Simulation summary

1. CdMnTe2 (P-3m1, No. 164): HSEsol largest spin moment on one atom 4.444 μB